First-principles data

GeSn2N4 (space group #11) by r²SCAN (remark: doubtful) → hole eff. mass (directional harmonic avg.) 5.123 m₀